| formula | system | method | remark | O 1s binding energy shift without final-state effects, relative to the O average in the defect-free film [eV] | ΔE$_B$(O 1s, initial state) with respect to the same site in the defect-free cell [eV] |
|---|---|---|---|---|---|
| amorphous InGaZnO$_4$ quenched at 270 K/ps | O atom (bonded to 3 Ga; 3.02 Å from the defect) at an O vacancy (charge 0; the missing O was bonded to 1 Ga and 2 Zn; nearest metals Ga at 1.5 Å, Zn at 1.7 Å, Zn at 1.9 Å, Ga at 2.7 Å and Ga at 2.7 Å) | DFT-r2SCAN | not checked against measurements; a learned potential made the glass; includes a lasting rearrangement of the glass; with the core hole its sign may differ | -0.53 | 0.00 |